Simulation summary

Q: What does GGA-PBEsol give for Li12Bi4SO11 (space group Amm2)?
A: The heat of formation is -1.47 eV per atom.

Q: What does rSCAN give for Sb3AsS3 (space group R3m, No. 160)?
A: The computed Eg^dir is 2.075 eV.

Task: estimate the DFT-LDA result for B2NAs (space group P-6m2, No. 187).
Answer: atomic volume 12.8 Å3/atom

Q: What does GGA-PBEsol give for tungsten silicide (WSi2) (space group P6/mmm, No. 191) (remark: doubtful)?
A: The average Fermi velocity is 7.478 10⁵ m/s.